* Cd₅SeTe₄ (I4̄, #82), +2.25% shear deformation between [110] and [001]: PBEsol average electron effective mass 0.05 m0
* MoNb₆Au (Amm2, #38): PBEsol DOS near E_F (about ±0.2 eV) 0.829 states/eV per atom
* Sn₄SeS₃Te₄ (Cm, #8): r²SCAN+D3(BJ) DOS near E_F (about ±0.4 eV) 0.174 states/eV per atom
* IrAg7 (Fm-3m): PBEsol lowest q = 0 optical phonon frequency ν_opt (minus sign if imaginary) 81.35 cm⁻¹
* Pb₅Zn₂Se₂Te₅ (R3m, #160): PBEsol E_f -0.33 eV atom⁻¹
* Ir3CuZn4 (Pmmm): LDA DOS near E_F (about ±0.4 eV) 0.432 states/eV per atom
* SiSn (P3m1): revTPSS average electron effective mass 0.12 m0
* Y2W (I4/mmm), at 8 GPa: SevenNet-0 (machine-learned potential) (remark: without LO-TO splitting) ω_max(Γ) 164 cm⁻¹
* C₂₈H₁₄S₂ (P1̄, #2): PBEsol+D3(BJ) (remark: doubtful) average electron effective mass 8.58 m0
* Mn₅Co (Cmmm, #65): PET-OMat-S (machine-learned potential) volume per atom 11.2 Å³/atom
* Na₂SnCl₄I₂ (I4/mmm, #139): r²SCAN calculated band gap 2.10 eV
* CsFeF₆ (R3̄m, #166): rSCAN average electron effective mass 2.91 m0
* AgBC4PN3 (R3m): r²SCAN volume per atom 20.3 Å³/atom
* In₃Ga₄P₄As₃ (R3m, #160), -4.5% biaxial strain in (0001), no Poisson relaxation: PBEsol E_strain 55.74 meV atom⁻¹, mean in-plane stress σ_∥ (positive = tensile) -9.209 GPa
* InBi (P4₂/mnm, #136): PET-MAD-S 1.6+D3(BJ) (machine-learned potential) E_f 0.02 eV atom⁻¹
* CoGaAl (P4₂/mmc, #131), [001] axis strained by +3%, remaining dimensions unchanged: r²SCAN DOS near E_F (about ±0.2 eV) 0.485 states/eV per atom, E_strain 12.55 meV atom⁻¹, uniaxial normal stress (compression negative) 8.970 GPa
* ReSn2S2Se4 (P3m1): rev-vdW-DF2 DOS near E_F (about ±0.2 eV) 0.431 states/eV per atom
* AgAuCl4 (C2/m), +1.5% uniaxial strain along [001]: PET-OMAD-S+D3(BJ) (machine-learned potential) E_strain 0.594 meV atom⁻¹, uniaxial normal stress (compression negative) 0.521 GPa
* GaNbO4 (C2/m), +3% biaxial strain in the (001) plane: GLLB-SC calculated E_g (direct) 6.130 eV
* rhombohedral perovskite BiAlO₃, biaxially strained by +1% in the (112̄0) plane: PBEsol volume per atom 11.2 Å³/atom
* MnGaB (Cmmm, #65): PBEsol Debye temperature derived from elastic moduli 603.2 K
* Na₃InCl₆ (R3̄, #148): PET-OMAD-S+D3(BJ) (machine-learned potential) (remark: without LO-TO splitting) ω_max(Γ) 283 cm⁻¹
* A15 Mo₃Si, uniaxial strain ∥ [001]: -1.5%: r²SCAN calculated density 9.046 g/cm3, mean nearest-neighbor separation 2.503 Å, distance from molybdenum to the closest atom in its first coordination shell 2.408 Å, maximum first-shell bond length around molybdenum 2.995 Å, average Poisson strain 0.351 %; vs experiment: unstrained Mo3Si (A15, Pm-3n): density = 8.97 g/cm³ (from lattice constants, X-ray)
* C₃H₁₂TlN (R3m, #160), under 3 GPa: SCAN+rVV10 volume per atom 8.4 Å³/atom
* ZrPdSi (P6̄2m, #189): PET-OMat-S (machine-learned potential) bulk modulus K 150 GPa
* Mo₂TaSe₂Te₄ (P3m1, #156), with the lattice vectors of Mo₂VSe₂Te₄: HSE06 calculated band gap 0.00 eV
* InGeBi (Pnma, #62): r²SCAN volume per atom 26.3 Å³/atom
* CoCr₂Se₄ (C2/m, #12), biaxially strained by -1.5% in the (001) plane: OFR2 net magnetic moment μ 1.00 μ_B/atom
* La₂AgAs₂O (C2/m, #12), uniaxial strain ∥ [001]: +1.6%: HSE06 calculated E_g (direct) 0.515 eV, E_strain 1.119 meV atom⁻¹, uniaxial normal stress (compression negative) 0.943 GPa
* CaCuCl₄ (I4/mcm, #140): optPBE-vdW net magnetic moment μ 0.16 μ_B/atom
* Ba₂MnSe₄ (I4/mmm, #139): BEEF-vdW (remark: not the ground state; doubtful: it includes the strain energy of another functional's geometry) E_f -1.32 eV atom⁻¹
* PbMgSn₂SeS₃ (Cm, #8), with the lattice vectors of PbCdSn₂SeS₃: LDA harmonic mean of the directional hole effective masses 0.177 m0